F-terminated amorphous Al2O3 (7.2 F nm⁻²), surface Al atom (bonded to F and 4 O, and to F of the adsorbate; 1.9 Å below the adsorbate-free surface's top heavy atom) beside intact adsorbed hexafluorobutadiene, adsorbate coverage of 0.90 per nm² by r2SCAN+rVV10 (remark: one small patch, and a learned potential made the glass; the surface is metastable, as it has a lower form) => length of the Al–F bond 1.80 Å, smallest bonded Al–O distance 1.83 Å, maximum Al–O bond length 1.99 Å, substrate–adsorbate bond distance d(Al–F) 2.03 Å